{"compound": "tetragonal PdTa", "space_group": "P4/nmm", "method": "MS-PBEl", "electronic DOS in a window of about ±0.2 eV centered on the Fermi energy [states/eV per atom]": 0.502, "⟨vF⟩ [10⁵ m/s]": 4.783}
{"compound": "orthorhombic PbSiC2", "space_group": "Pmm2", "system": "P = 1.5 GPa", "method": "DFT (LDA)", "electronic DOS in a window of about ±0.2 eV centered on the Fermi energy [states/eV per atom]": 0.327}
{"compound": "rhombohedral SnCd4S4Te", "space_group": "R3m", "method": "rVV10", "remark": "doubtful", "electronic DOS in a window of about ±0.2 eV centered on the Fermi energy [states/eV per atom]": 0.143}
{"compound": "B11 TiAu", "space_group": "P4/nmm", "system": "+0.8% uniaxial strain along [001]", "method": "r2SCAN-L", "electronic DOS in a window of about ±0.2 eV centered on the Fermi energy [states/eV per atom]": 0.518, "⟨vF⟩ [10⁵ m/s]": 4.024, "energy difference ΔE with respect to the unstrained lattice [meV/atom]": 0.205, "uniaxial stress σ (positive in tension) [GPa]": 0.608}
{"compound": "hexagonal Sn2MnZr6", "space_group": "P-62m", "system": "P = 4 GPa", "method": "DFT (r2SCAN)", "electronic DOS in a window of about ±0.2 eV centered on the Fermi energy [states/eV per atom]": 1.016}
{"compound": "rhombohedral InNi6", "space_group": "R-3", "method": "DFT (r2SCAN)", "electronic DOS in a window of about ±0.2 eV centered on the Fermi energy [states/eV per atom]": 1.062, "spin polarisation near the Fermi level [%]": -65.16, "maximum atom-resolved spin moment [μB]": 0.643}
{"compound": "Ag7Cu", "space_group": "C2/m", "method": "HISS", "electronic DOS in a window of about ±0.2 eV centered on the Fermi energy [states/eV per atom]": 0.208}
{"compound": "tetragonal CrSrS2", "space_group": "P4/nmm", "system": "keeping the BaCrS2 lattice", "method": "DFT (r2SCAN)", "electronic DOS in a window of about ±0.2 eV centered on the Fermi energy [states/eV per atom]": 0.161, "spin polarisation near the Fermi level [%]": 100, "maximum atom-resolved spin moment [μB]": 3.680}
{"compound": "cubic MgAuY2", "space_group": "Fm-3m", "system": "(111) biaxial strain, ε∥ = +2%, ε⊥ = 0", "method": "WC", "electronic DOS in a window of about ±0.2 eV centered on the Fermi energy [states/eV per atom]": 0.877, "⟨vF⟩ [10⁵ m/s]": 3.313}
{"compound": "Ag2Cd2InGa", "space_group": "Pm", "method": "PBEsol+D3(BJ)", "electronic DOS in a window of about ±0.2 eV centered on the Fermi energy [states/eV per atom]": 0.309}
{"compound": "tetragonal Ti2LaBaO5", "space_group": "P4/mmm", "method": "DFT (r2SCAN)", "electronic DOS in a window of about ±0.2 eV centered on the Fermi energy [states/eV per atom]": 0.380, "Hill shear modulus [GPa]": 89.67, "Hill Young's modulus EH [GPa]": 226.9, "elastic stiffness c11 [GPa]": 323.6, "elastic stiffness c12 [GPa]": 138.8, "elastic stiffness c13 [GPa]": 89.97}
{"compound": "tetragonal AlSnFe", "space_group": "I4mm", "system": "keeping the FeGaAl lattice", "method": "r2SCAN+SOC", "electronic DOS in a window of about ±0.2 eV centered on the Fermi energy [states/eV per atom]": 0.137, "maximum atom-resolved spin moment [μB]": 1.192, "largest orbital moment magnitude on any atom [μB]": 0.027}
{"compound": "NiAs-type NbS", "method": "hybrid DFT (HSE06)", "electronic DOS in a window of about ±0.2 eV centered on the Fermi energy [states/eV per atom]": 0.531, "⟨vF⟩ [10⁵ m/s]": 6.710}
{"compound": "rhombohedral Si4CSn3", "space_group": "R3m", "system": "P = 1 GPa", "method": "DFT (r2SCAN)", "electronic DOS in a window of about ±0.2 eV centered on the Fermi energy [states/eV per atom]": 0.139}
{"compound": "hexagonal ZrSi2", "space_group": "P6_422", "method": "WC", "electronic DOS in a window of about ±0.2 eV centered on the Fermi energy [states/eV per atom]": 0.459}
{"compound": "rhombohedral AsP3", "space_group": "R3m", "system": "(0001) biaxial strain, ε∥ = -2.25%, ε⊥ = 0", "method": "rev-vdW-DF2", "electronic DOS in a window of about ±0.2 eV centered on the Fermi energy [states/eV per atom]": 0.225, "⟨vF⟩ [10⁵ m/s]": 6.211, "average in-plane normal stress (+ tensile, − compressive) [GPa]": -4.015}
{"compound": "tetragonal Ag3Ba2Se2S2", "space_group": "I4/mmm", "method": "DFT-PBEsol", "electronic DOS in a window of about ±0.2 eV centered on the Fermi energy [states/eV per atom]": 0.229}
{"compound": "Ge2S3Te", "system": "sheet, -1.6% biaxial strain in its plane", "method": "DFT-PBEsol", "electronic DOS in a window of about ±0.2 eV centered on the Fermi energy [states/eV per atom]": 0.278, "mean normal membrane stress (tension positive) [N/m]": -1.835}
{"compound": "Ta2WGe2", "space_group": "P4/mbm", "system": "-1.5% biaxial strain in the (001) plane", "method": "DFT (r2SCAN)", "electronic DOS in a window of about ±0.2 eV centered on the Fermi energy [states/eV per atom]": 0.477, "energy difference ΔE with respect to the unstrained lattice [meV/atom]": 8.304, "average in-plane normal stress (+ tensile, − compressive) [GPa]": -5.503}
{"compound": "rhombohedral Al4InN2As3", "space_group": "R3m", "method": "DFT-PBEsol", "electronic DOS in a window of about ±0.2 eV centered on the Fermi energy [states/eV per atom]": 0.097}
{"compound": "cubic Ni2Nb", "space_group": "Fd-3m", "system": "+0.8% biaxial strain parallel to (001)", "method": "MN15-L", "electronic DOS in a window of about ±0.2 eV centered on the Fermi energy [states/eV per atom]": 1.714}
{"compound": "cubic TlCoRhTi", "space_group": "F-43m", "method": "revTPSS", "electronic DOS in a window of about ±0.2 eV centered on the Fermi energy [states/eV per atom]": 0.426, "⟨vF⟩ [10⁵ m/s]": 3.764, "spin polarisation near the Fermi level [%]": 75.14, "maximum atom-resolved spin moment [μB]": 1.130}
{"compound": "Ca2Zn4AlSn3", "space_group": "C222", "method": "DFT (r2SCAN)", "remark": "doubtful", "electronic DOS in a window of about ±0.2 eV centered on the Fermi energy [states/eV per atom]": 0.214}
{"compound": "orthorhombic Al3Ir2PtCo2", "space_group": "Pmm2", "system": "keeping the Co2PtNi2Al3 lattice", "method": "DFT (r2SCAN)", "electronic DOS in a window of about ±0.2 eV centered on the Fermi energy [states/eV per atom]": 0.503, "spin polarisation near the Fermi level [%]": 9.28, "maximum atom-resolved spin moment [μB]": 0.949}